Calculated properties

With rev-vdW-DF2, we obtain for CHCHC(O)CCHC adsorbed on Mo(110) a net QTAIM charge on the adsorbate of -2.94 e, a work function change upon adsorption at one adsorbate per 1.12 nm² of -0.27 eV and a maximum harmonic vibrational wavenumber of the adsorbate of 2970 cm⁻¹.

With harmonic transition-state theory on r²SCAN+rVV10//rev-vdW-DF2, we obtain for the dissociation of Ti(CH3CH(CH2)CH3)(CH3)Cl2* into Ti(CH3)Cl2* and CH3CH(CH2)CH3* on Al-terminated γ-TiAl(110) (remark: the same calculation in rev-vdW-DF2 missed its lab check on barriers; the energy of spin polarization is rev-vdW-DF2's; the saddle has no imaginary mode on a rigid slab; the slab's lower magnetic state isn't used) a log10 of the reverse rate constant in s⁻¹ at 300 °C, per site at unit coverages of 9.8.